DFT results

With HSE06 hybrid DFT, we obtain for the (110) surface of Hf-Rh-Cu compound Hf4RhCu in No. 123 (film thickness 9.0 Å) (remark: doubtful: it includes the strain energy of another functional's geometry) a surface energy of 1.92 J/m².